formula; symmetry; case; functional; remark; result
the reaction Al(CH3CH(CH2)CH3)3* + Co(tmeda)Cl2* → Al(CH3CH(CH2)CH3)3Cl* + Co(tmeda)Cl* on Al/Co-terminated CoAl(110); -; tmeda: tetramethylethylenediamine; r2SCAN+rVV10//rev-vdW-DF2; "this method puts whole depositions too far uphill; the energy of spin polarization is rev-vdW-DF2's; the slab's lower magnetic state isn't used"; reaction energy (each species adsorbed separately) -0.43 eV
hexagonal BN; -; substitutional vanadium on the B site; r2SCAN+rVV10; -; "Bader charge of the V atom (defect charge +2) 2.00 e; Bader charge of the V atom (defect charge +1) 1.86 e; Bader charge of the V atom (defect charge 0) 1.66 e; Bader charge of the V atom (defect charge -1) 1.46 e"
TiN; Fm-3m; O bound to the Ti vacancy; PBEsol on rescaled r2SCAN geometries; not checked against measurements; "log10 of the vacancies per host atom needed to trap half of the O (100 °C) -13.2; log10 of the vacancies per host atom needed to trap half of the O (400 °C) -7.8; log10 of the vacancies per host atom needed to trap half of the O (800 °C) -5.3"
3-atom palladium cluster on the (110) surface of tantalum; -; lowest-lying isomer found, unreacted with the support; r2SCAN+rVV10; "this method missed its lab check; this method wrongly makes the bulk metal magnetic"; energy per atom relative to the bulk metal -1.05 eV
Si-terminated C11b WSi2(101) with a flat, clean surface; -; cut with its top layer 0.98 Å above the next (Si) layer, primitive surface cell; DFT (r2SCAN); not checked against measurements; fraction of electrons reflected into another band 0.03
rutile-type TiO2; -; film orientation: (100), biaxial strain: 0%, SG: I212121; DFT-PBEsol; "not checked against measurements; its symmetry isn't settled; a negative frequency is imaginary"; "lowest zone-center optical phonon (24-atom cell, no LO-TO splitting) -9 cm-1; highest zone-center optical phonon (24-atom cell, no LO-TO splitting) 795 cm-1"
bare bixbyite Y2O3(111); -; reaction Y* + 3 HCOOH(g) → Y vacancy holding 3 H + Y(HCOO)3(g) at a top Y atom (originally bonded to 5 O), 1.94 nm² cell; r2SCAN+rVV10; this method missed its lab check on which materials etch; overall reaction energy per atom removed -0.90 eV
non-crystalline InGaZnO4; -; "O atom (bonded to 3 In and 1 Zn; 2.73 Å from the defect) at an O vacancy holding one H (charge +1; as H on metal; the missing O was bonded to 3 In and 1 Ga; nearest metals In at 2.1 Å, In at 2.2 Å, Ga at 2.3 Å, In at 2.3 Å and Ga at 3.3 Å)"; DFT (r2SCAN); "such values missed their lab check; a learned potential made the glass"; "quadrupole coupling C_Q of ¹⁷O 1.20 MHz; field-gradient asymmetry η 0.89"
4H-SiC(0001) with each outermost Si capped by one OH; -; "surface O atom (bonded to H and Si, and to Mo of the adsorbate; donating an H bond to O; level with the adsorbate-free surface's top heavy atom; one of 2 alike) beside the adsorbed product of the step O-H* + MoO2Cl2 → O-MoO2Cl* + HCl, areal coverage of 1.02 per square nanometer"; r2SCAN on r2SCAN+rVV10 geometries; "an idealized termination; the product may have lower forms"; "Bader charge of O (ground state) -1.48 e; Bader charge of O (with the core hole, counting its charge) -0.92 e; range of the initial-state O 1s shifts over the like atoms (highest less lowest) 0.06 eV"
surface reaction CH3N(CH2)NH2* + O* ⟶ CH3N(CH)NH2* + OH* on the Ru(0001) slab; -; -; rev-vdW-DF2; not checked against measurements; reaction energy (each species adsorbed separately) 0.56 eV
diamond cubic Si; Fd-3m; B on Si's site, charge -1, no free-carrier scattering, 1e20 defects/cm³; PBEsol (partly with r2SCAN force constants) + T-matrix and Boltzmann transport; the same calculation in r2SCAN missed its lab check on dopants that give free carriers; "lattice thermal conductivity at 300 K (free paths limited by boundaries to 20 nm) 13.1 W/(m K); lattice thermal conductivity at 300 K (free paths limited by boundaries to 100 nm) 27.7 W/(m K); lattice thermal conductivity at 300 K (free paths limited by boundaries to 1000 nm) 54.1 W/(m K)"
GaAs; F-43m; Si on Ga's site at the As core of the 30° Shockley partial, Burgers vector 1/6⟨112⟩, line along ⟨110⟩, glide plane (111), core structure: glide set, with its core atoms paired along the line, one defect per 16.0 Å of line; HSE06 on r2SCAN geometries; not checked against measurements; "most stable charge state (at the core, Fermi level at mid-gap) 1 e; most stable charge state (in the bulk, Fermi level at mid-gap) 1 e"
Al8Mo3; C2/m; stoichiometric compound, cell setting with β = 101°; PBEsol + transition-state theory with r2SCAN vibrations; "the same calculation in r2SCAN missed its lab check on diffusion in compounds; a lower path may exist"; "Arrhenius activation energy at 300 °C of the net-transport (not tracer) diffusivity of Mo (along a) 5.01 eV; log10 of the net-transport (not tracer) diffusivity of Mo in cm²/s at 100 °C (along a) -66.4; log10 of the net-transport (not tracer) diffusivity of Mo in cm²/s at 300 °C (along a) -42.8; log10 of the net-transport (not tracer) diffusivity of Mo in cm²/s at 400 °C (along a) -36.3"
the aqueous equilibrium [Ga(H2O)6]³⁺ + C2H2N3⁻ ⇌ [Ga(C2H3N3)(OH)(H2O)4]²⁺ + H2O; -; ligand, in any protonation state: 1,2,3-triazole; DLPNO-CCSD(T)/CBS//B3LYP-D4 plus ωB97M-V/SMD solvation with no outer waters; "the same calculation in ωB97M-V/SMD missed its lab check; the method's mean absolute error on like measurements is 9.5 log units"; log10 of the binding constant at 25 °C 18.5
MoSi2; I4/mmm; randomly distributed substitutional Si on Mo sites, Mo-site fraction 37%, overall site fraction 12.2/100; LDA on PBEsol geometries; the lattice partly rebuilt itself on relaxing; density of states at the Fermi level 0.33 states/(eV atom)
α-cristobalite SiO2(101) surface with 4.9 single silanols/nm²; -; etch step (*CH2)SiF2(CH3) + HCl(g) → *CH3 + SiClF2(CH3)(g) (HCl breaking the last Si-C back bond), in-plane cell area of 1.63 nm²; HSE06-D3(BJ)//r2SCAN+rVV10 with a CCSD(T) cluster correction; not checked against measurements; "adsorption energy before reaction (negative if bound) -0.45 eV; reaction energy (from the separated reactants to the separated products) -0.54 eV; reaction energy (from the separated reactants to the adsorbed products, before desorption) -1.00 eV; desorption energy of the gaseous product 0.46 eV"